Within r2SCAN, C on O's site next to interstitial F in alpha-quartz SiO2 in P3221 (charge -1, atom: Si with 3 O at 1.64 to 1.66 Å and 1 C at 1.74 Å, 1.7 Å from the defect) is found to have a Bader charge of Si (ground state) of 3.10 e and a change in the Bader charge of Si (from the perfect crystal) of -0.13 e.
Within r2SCAN on r2SCAN+rVV10 geometries, a surface Si atom (bonded to H and 2 Si, and to S of the adsorbate; 1.4 Å below the adsorbate-free surface's top heavy atom) beside adsorbed atomic S on Si(100)-(2×1), with one OH and one H on each dimer, and every OH on the same side of the row (coverage 0.85 per nm²) (remark: a bond of the surface opens) is found to have a Bader charge of Si (ground state) of 1.28 e and a Bader charge of Si (with the core hole, counting its charge) of -0.06 e.
Within r2SCAN, H_i in beta-N4Si3 in P63/m (charge state -1) is found to have a Bader charge of Si (mean over 2 atoms 1.6 Å from the defect's centre) of 3.08 e, a Bader charge of N (mean over 5 atoms 2.1 Å from the defect's centre) of -2.30 e, a Bader charge of Si (one atom 2.3 Å from the defect's centre) of 3.08 e, a Bader charge of N (one atom 2.3 Å from the defect's centre) of -2.30 e, a Bader charge of Si (mean over 2 atoms 2.6 Å from the defect's centre) of 3.08 e and a Bader charge of N (one atom 3.3 Å from the defect's centre) of -2.32 e.
A surface Si atom (bonded to 3 Co and 3 Si, and to Cl of the adsorbate; 0.1 Å below the adsorbate-free surface's top heavy atom) beside reacted SiMe2Cl2 (split into C2H6ClSi (on Co) and Cl (on Co and Si)) on bare CoSi2(111), ending in a Si-Co-Si trilayer (coverage 0.91 per nm²) was studied in r2SCAN on r2SCAN+rVV10 geometries (remark: other products may be lower), where its Bader charge of Si (ground state) equals 0.93 e and its Bader charge of Si (with the core hole, counting its charge) equals -0.01 e.